Simulation summary

Task: estimate the DFT (r2SCAN) result for a substitutional sulfur impurity at the oxygen site in c-indium oxide.
Answer: metastable transition level above valence band (+2/+1) 1.09 eV and metastable transition level above valence band (+1/0) 0.43 eV

Task: estimate the hybrid DFT (HSE06) result for a platinum-on-germanium antisite in cubic PtIn6Ge2O9 (Fm-3m, No. 225).
Answer: transition level above valence band (-3/-4) 2.22 eV and transition level below conduction band (-3/-4) 0.33 eV

Q: What does hybrid DFT (HSE06) give for a (001) slab of orthorhombic RhAsS (Pca21, No. 29) (S-terminated, with Rh beneath, from the bulk band edges)?
A: The electron affinity is 3.88 eV.

Task: estimate the hybrid DFT (HSE06) result for a (001) slab of tetragonal Cu2BeGeTe4 (I-4, No. 82) (terminated by a half layer of CuGe, with 2 Te beneath, from the bulk band edges).
Answer: electron affinity 4.12 eV

Q: What does DFT (r2SCAN) give for a (010) slab of monoclinic Ca5Al2Si3O14 (C2/c, No. 15) (terminated by 2 O (out of 8 O), with 6 O (out of 8 O) and Ca beneath, from the bulk band edges)?
A: The ionization energy is 6.04 eV.

Task: estimate the DFT (r2SCAN) result for a substitutionally disordered alloy of Ba0.375Sr0.625Cu2O2 (I41/amd, No. 141).
Answer: mixing energy 2.2 meV/atom, interaction parameter 0.048 eV per shared site, density 5.77 g/cm³ and volume above Vegard's law 0.0 %

Q: What does hybrid DFT (HSE06) give for a substitutional fluorine impurity at the oxygen site in triclinic aluminum vanadate (P-1, No. 2) (Wyck. 2i, x/a = 0.25, y/b = 0.8, z/c = 0.53) (remark: further charges may be stable)?
A: The transition level above valence band (+1/0) is 2.39 eV and the transition level below conduction band (+1/0) is 2.33 eV.

Task: estimate the DFT (r2SCAN) result for a (010) slab of monoclinic Cu2BS3 (Cc, No. 9) (BS2-terminated, with Cu beneath).
Answer: tensile surface stress averaged over directions 0.2 N/m

Q: What does PBE0 give for a substitutional chlorine impurity at the oxygen site neighboring a substitutional nitrogen impurity at the oxygen site in sapphire (alumina) (remark: Cl_O–N_O(+4) may not be converged; the host may rearrange around Cl_O–N_O(+4))?
A: The transition level above valence band (+4/+2) is 1.12 eV.

Q: What does r2SCAN with HSE06 band edges give for Mg on Pr's site in PrHo3S6 (P21/m) (in the growth that favours it most)?
A: The formation energy with Fermi level at valence band top (charge +1) is 1.12 eV and the formation energy with Fermi level at valence band top (charge -1) is 2.05 eV.

Task: estimate the r2SCAN+rVV10 with HSE06 band edges result for a missing hydrogen atom in triclinic C6H12O2 (P-1, No. 2) (Wyck. 2i, x/a = 0.13, y/b = 0.22, z/c = 0.2).
Answer: zero phonon line (electron capture at charge +1) 5.43 eV, relaxation energy (electron capture at charge +1) 0.78 eV, mean phonon energy (electron capture at charge +1) 114 meV, classical barrier to nonradiative capture (electron capture at charge +1) 6.96 eV, emission peak if radiative (electron capture at charge +1) 4.65 eV and emission width at 300 K (electron capture at charge +1) 0.71 eV

Task: estimate the DFT (r2SCAN) result for a substitutional beryllium impurity at the gallium site neighboring a substitutional copper impurity at the gallium site in gallium arsenide.
Answer: binding energy (positive if they attract) (Be_Ga(-1) + Cu_Ga(0) → Be_Ga–Cu_Ga(-1)) -0.12 eV, binding energy (positive if they attract) (Be_Ga(-1) + Cu_Ga(-1) → Be_Ga–Cu_Ga(-2)) -0.29 eV and binding energy (positive if they attract) (Be_Ga(-1) + Cu_Ga(-2) → Be_Ga–Cu_Ga(-3)) -0.57 eV

Task: estimate the r2SCAN+rVV10 result for a (110) slab of cubic ordered InSb0.75As0.25 (P-43m, No. 215) (InSb2-terminated, with In beneath and, on the other side, In2SbAs-terminated, with In2Sb2 beneath).
Answer: mean surface energy 0.57 J/m² and mean tensile surface stress averaged over directions 0.4 N/m

Q: What does hybrid DFT (HSE06) give for a (10-10) slab of trigonal LaTiSbO6 (P-31c, No. 163) (terminated by a half layer of La2O4, with TiSb beneath, from the bulk band edges)?
A: The ionization energy is 7.66 eV.

Q: What does r2SCAN with HSE06 band edges give for a substitutional germanium impurity at the phosphorus site in hexagonal lithium phosphide (P63/mmc, No. 194)?
A: The unpaired electrons (charge +1) is 2, the unpaired electrons (charge 0) is 1 and the unpaired electrons (charge -1) is 0.00.

Q: What does DFT (r2SCAN) give for a neutral O vacancy in TiSnO4 (Cm) (site 2a at 0.91 0 0.19, O-rich)?
A: The unrelaxed formation energy is 5.48 eV and the change of net moment is 0.0 μB.

Task: estimate the r2SCAN with HSE06 band edges result for a missing germanium atom in triclinic lutetium pyrogermanate (P-1, No. 2) (Wyck. 2i, x/a = 0.3, y/b = 0.33, z/c = 0.73) (remark: further charges may be stable).
Answer: transition level above valence band (0/-2) 2.45 eV, transition level below conduction band (0/-2) 2.85 eV, transition level above valence band (-2/-3) 2.85 eV, transition level below conduction band (-2/-3) 2.46 eV, transition level above valence band (-3/-4) 2.86 eV and transition level below conduction band (-3/-4) 2.45 eV

Task: estimate the DFT (r2SCAN) result for Ru/Ti site exchange in hexagonal TiRuP (P-62m, No. 189) (charge: 0).
Answer: energy to exchange two nearby atoms 1.70 eV

Q: What does DFT (r2SCAN) give for monoclinic tristrontium tungstate (P21/c, No. 14)?
A: The volume is 14.8 Å³ per atom.

Task: estimate the hybrid DFT (HSE06) result for a substitutional nitrogen impurity at the oxygen site neighboring a substitutional sodium impurity at the magnesium site in magnesium oxide (remark: N_O–Na_Mg(+4) may not be converged; shallow levels aren't counted).
Answer: highest stable charge 4 e

Q: What does r2SCAN+U+rVV10 give for a (011) slab of triclinic nickel(II) hexafluoroantimonate (P-1, No. 2) (F-terminated, with F and F beneath)?
A: The moment within spheres of topmost atoms (Ni) is 1.76 μB.

Q: What does hybrid DFT (HSE06) give for a missing zinc atom in tetragonal ordered ZnSe0.2S0.8 (I-4m2, No. 119) (atomic position 4e: 0, 0, 0.2) (remark: further charges may be stable)?
A: The transition level above valence band (+2/0) is 0.38 eV, the transition level below conduction band (+2/0) is 2.67 eV, the transition level above valence band (0/-1) is 0.93 eV, the transition level below conduction band (0/-1) is 2.11 eV, the transition level above valence band (-1/-2) is 1.08 eV and the transition level below conduction band (-1/-2) is 1.96 eV.

Q: What does r2SCAN+U give for the (10-14) surface of La2FeAlO6 (R-3) (ending in 2 O over La2FeAlO2, from the bulk band edges)?
A: The electron affinity is 3.58 eV.

Task: estimate the DFT (r2SCAN) result for the (110) surface of TiCuB (Cmcm) (ending in half a plane of Ti over Ti).
Answer: work function 3.57 eV

Task: estimate the RPA+ on r2SCAN's orbitals result for diffusion of silicon-site phosphorus via silicon vacancies in silicon carbide (3C, neutral, unpaired electrons: 1) (remark: The program warned of lost_moment; this method missed its lab check).
Answer: migration barrier (in all three dimensions) 5.12 eV

Task: estimate the r2SCAN with HSE06 band edges result for a substitutional cerium impurity at the bismuth site in tetragonal scheelite bismuth vanadate (I41/a, No. 88).
Answer: transition level above valence band (+1/0) 1.87 eV and transition level below conduction band (+1/0) 1.42 eV

Q: What does DFT (r2SCAN) give for a (103) slab of tetragonal LiUN2 (I41/amd, No. 141) (Li-terminated, with a half layer of N and N beneath)?
A: The moment within spheres of topmost atoms (U) is 0.91 μB.

Q: What does r2SCAN+rVV10 on a learned potential's paths give for chlorine diffusing interstitially in monoclinic Rb6Cl5 (C2/m, No. 12) (ion charge: -1, path: the easiest)?
A: The migration barrier is 2.00 eV.

Task: estimate the r2SCAN+U result for the (10-2) surface of Cs2Mn(SO4)2·6H2O (P21/c) (ending in H over H and H, from the bulk band edges).
Answer: electron affinity 0.80 eV

Q: What does DFT (r2SCAN) give for Ba/Sr site exchange in triclinic Ba2Sr13 (P-1, No. 2) (charge: 0)?
A: The energy to exchange two nearby atoms is -0.04 eV.

Q: What does DD-RSH-CAM give for hydrogen at an interstitial site in monoclinic Hf3SnO8 (P2, No. 3)?
A: The transition level above valence band (+1/-1) is 5.69 eV and the transition level below conduction band (+1/-1) is 1.12 eV.

Q: What does r2SCAN with HSE06 band edges give for Ba on Cu's site in BaCuSF (P4/nmm) (in the growth that favours it most)?
A: The formation energy with Fermi level at valence band top (charge +1) is 3.25 eV, the formation energy with Fermi level at valence band top (charge -1) is 7.92 eV, the formation energy with Fermi level at valence band top (charge -2) is 10.72 eV and the formation energy with Fermi level at valence band top (charge -3) is 13.50 eV.